Calculated properties

Formula & Symmetry & Case & Functional & Remark & Result & measured \\
\hline
double perovskite Ca$_{2}$AlTaO$_{6}$ & - & - & mTASK & doubtful & hole eff. mass (directional harmonic avg.) 3.257 m0 & - \\
HoCr$_{6}$Ge$_{6}$ & P6/mmm, no. 191 & Si$_\text{Ge}$ (site 2 of 3), 5.56% Si substitution & DFT-PBEsol & doubtful & average DOS within approximately ±0.4 eV of the Fermi level 1.065 states/eV per atom & - \\
MoNiP & Pnma & (010) surface, 10.9 Å film & HSEsol & - & calculated E$_{gap}$ 0.00 eV & bulk MoNiP (Fe2P type, P-62m): band gap = 0 eV (a metal, no gap) \\
Hf$_{3}$Co$_{4}$Ge$_{2}$Si$_{2}$ & Immm, no. 71 & - & DFT-r2SCAN & - & mass density 10.47 g/cm^3; avg. NN distance r$_{NN}$ 2.434 angstrom; lattice parameter along the a axis 3.742 angstrom; length of lattice vector b 6.481 angstrom; lattice parameter c 12.71 angstrom; average distance from Hf to its 6 nearest neighbors 2.729 angstrom & - \\
MgRh$_{2}$Ni & I$\bar{4}$m2, no. 119 & - & r2SCAN+rVV10 & - & cell volume per atom 13.3 Å³ per atom & - \\
Ti2TaRu6Al3 & P-3m1 & neutral Ru vacancy (next to 4 Al, 3 Ta and 1 Ti), 36-atom cell & DFT-r2SCAN & - & average outward relaxation of the first-neighbor shell around the defect -0.022 angstrom; greatest distance moved by any host atom 0.066 angstrom & - \\
TaRh$_{2}$ & Cmcm, no. 63 & (001) facet, 9.7-Å-thick slab & HISS & - & calculated E$_{gap}$ 0.00 eV & - \\
Sc$_{4}$Ir$_{2}$Rh & R$\bar{3}$m, no. 166 & (0001) facet, 21.9-Å-thick slab & DFT-r2SCAN & - & surface energy γ 1.16 J m⁻² & - \\
ScZr$_{7}$ & Immm, no. 71 & Va$_\text{Zr}^{0}$ (next to 2 Sc and 9 Zr), supercell size: 24 atoms, chemical potential limit: Zr-rich & SOGGA & doubtful: it includes the strain energy of another functional's geometry & formation energy E$_{f}$ 2.13 eV & - \\
Rh$_{2}$PdSn & I4/mmm, no. 139 & Va$_\text{Pd}^{0}$, 32-atom supercell & SCAN & - & average DOS within approximately ±0.4 eV of the Fermi level 1.012 states/eV per atom & - \\
Mg$_{4}$ZnNi$_{3}$O$_{8}$ & P$\bar{6}$m2, no. 187 & - & DFT-HSE06 & - & net magnetic moment μ 0.38 μB per atom & - \\
Ti2MnF9 & P-3m1 & - & DFT-r2SCAN & - & calculated widest gap in the density of states around E$_{F}$ 1.147 eV; calculated ε(lowest unoccupied) − ε(highest occupied) 0.000 eV & - \\
TaFeTe$_{2}$ & P3m1, no. 156 & sheet, 1-layer & r2SCAN+rVV10 & - & E$_{form}$ -0.13 eV per atom & - \\
Zr6Ti12O & R-3m & (0001) surface, 9.6 Å film & DFT-PBEsol & - & surface energy γ 2.08 J m⁻² & - \\
Sc3InAl2N6 & Pm & Ti substituting for Sc (site 2 of 3), 1 in 6 & DFT-r2SCAN & - & lattice parameter along the a axis 5.364 angstrom; length of lattice vector b 3.080 angstrom; lattice parameter c 7.579 angstrom; avg. dopant–NN distance (6 neighbors) 2.169 angstrom; change in average atomic volume -1.307 % & - \\
ordered Zr$_{0.5}$Ti$_{0.5}$GeO$_{4}$ & Cm, no. 8 & Va$_\text{O}^{0}$ (site 8 of 8), 36-atom host supercell, chemical potentials taken from the elemental phases & DFT-HSE06 & doubtful: it includes the strain energy of another functional's geometry & formation energy E$_{f}$ 5.58 eV & - \\
MgMnZn$_{6}$ & Amm2, no. 38 & - & PET-OMat-S (machine-learned potential) & doubtful: it relaxed to a cell whose proportions differ from the given one's by over 8%; without LO-TO splitting & highest phonon wavenumber at q = 0 (without LO–TO splitting) 277 cm^-1 & - \\
Ti2Co2In & P4/mbm & - & DFT-PBEsol & - & B$_{0}$ 161 GPa & - \\
Ga8NP7 & R3 & neutral Ga-on-P antisite (site 3 of 3), 32-atom cell, from the pure elements & DFT-r2SCAN & - & formation energy E$_{f}$ 1.36 eV & - \\
ZrGeO$_{4}$ & C2/c, no. 15 & Ru$_\text{Zr}$, 1/4 substitution & WC & doubtful: it includes the strain energy of another functional's geometry & substitution energy E$_{sub}$ 10.25 eV & - \\
YRhAu$_{2}$ & P4/mmm, no. 123 & Va$_\text{Au}^{0}$, 32-atom supercell & DFT-r2SCAN & - & average outward relaxation of the first-neighbor shell around the defect -0.033 angstrom; greatest distance moved by any host atom 0.103 angstrom & - \\
Zn6Se5Te & Cm & - & DFT-r2SCAN & - & calculated widest gap in the density of states around E$_{F}$ 1.510 eV; calculated ε(lowest unoccupied) − ε(highest occupied) 1.510 eV & - \\
ordered Zr$_{0.5}$Ti$_{0.5}$Si & Pmn2$_{1}$, no. 31 & (100) facet, 5.6-Å-thick slab & DFT (LDA) & - & average DOS within approximately ±0.2 eV of the Fermi level 0.555 states/eV per atom & - \\
Pt$_{4}$Ag & C2/m, no. 12 & (100) facet, 12.2-Å-thick slab & EAM (force field) & - & surface energy γ 2.17 J m⁻² & - \\
Ir$_{4}$Rh$_{4}$Ni & I4/mmm, no. 139 & - & DFT-PBEsol & - & calculated E$_{gap}$ 0.00 eV & - \\
La$_{2}$PtPd$_{5}$ & Pbam, no. 55 & La$_\text{Pd}^{0}$ (site 1 of 3), 32-atom supercell & DFT-r2SCAN & - & average DOS within approximately ±0.4 eV of the Fermi level 0.262 states/eV per atom & - \\
ordered Mg$_{0.4}$Zn$_{0.6}$Se$_{0.8}$Te$_{0.2}$ & R3m, no. 160 & (11$\bar{2}$0) facet, 6.2-Å-thick slab & DFT-HSE06 & - & VBM depth below vacuum 6.30 eV & - \\
SrLa$_{2}$Cu$_{6}$ & P6/mmm, no. 191 & - & HSEsol & - & average DOS within approximately ±0.2 eV of the Fermi level 0.531 states/eV per atom & - \\
Au$_{3}$Ag$_{12}$In & P4/mmm, no. 123 & In$_\text{Ag}^{0}$ (site 4 of 5), 32-atom host supercell, chemical potentials taken from the elemental phases & DFT-r2SCAN & - & formation energy E$_{f}$ -0.28 eV & - \\
ScIn$_{3}$S$_{6}$ & P2$_{1}$/m, no. 11 & - & PET-OMat-S (machine-learned potential) & - & cell volume per atom 21.5 Å³ per atom & - \\
TaMn4Ga & F-43m & neutral Ga-on-Mn antisite, 24-atom cell & DFT-PBEsol & - & average DOS within approximately ±0.4 eV of the Fermi level 1.096 states/eV per atom; spin polarization P close to the Fermi level 21.01 %; net spin magnetisation per cell 7.502 μB; maximum atom-resolved spin moment 0.758 μB & - \\
cubic antiperovskite Ca$_{3}$GeO & Pm$\bar{3}$m, no. 221 & Zr$_\text{Ca}$, 1/21 substitution & r2SCAN+rVV10 & - & net spin magnetisation per cell 1.926 μB; maximum atom-resolved spin moment 0.809 μB & - \\